DFT results

When orthorhombic NbPdTe₅ (No. 63) (scheme: MBD-FI, parts: layers) is calculated with HSE06+MBD-FI (on r2SCAN+rVV10's structures), the HSE06 exfoliation energy per unit area with many-body dispersion (MBD-FI) is 24.1 meV Å⁻².
When 1T-GeS2 (P-3m1) (scheme: MBD-FI, parts: layers) is calculated with HSE06+MBD-FI, the HSE06 exfoliation energy per unit area with many-body dispersion (MBD-FI) is 11.2 meV Å⁻².
We ran HSE06+MBD-FI (on r2SCAN+rVV10's structures) on rhombohedral ScSbO₃ (No. 148) (scheme: MBD-FI, parts: layers) and found that its HSE06 exfoliation energy per unit area with many-body dispersion (MBD-FI) is 11.6 meV Å⁻².
We ran HSE06+MBD-FI on 2H-TaSe2 (P63/mmc) (scheme: MBD-FI, parts: layers) and found that its HSE06 exfoliation energy per unit area with many-body dispersion (MBD-FI) is 22.3 meV Å⁻².
When hexagonal NbPo₂ (No. 194) (scheme: MBD-FI, parts: layers) is calculated with HSE06+MBD-FI (on r2SCAN+rVV10's structures, with its gain from restacking), the HSE06 exfoliation energy per unit area with many-body dispersion (MBD-FI) is 20.9 meV Å⁻².
When LiHCO3 (P-1) (scheme: MBD-FI, parts: layers) is calculated with HSE06+MBD-FI (on r2SCAN+rVV10's structures) (remark: unreliable with an alkali metal), the HSE06 exfoliation energy per unit area with many-body dispersion (MBD-FI) is 69.8 meV Å⁻².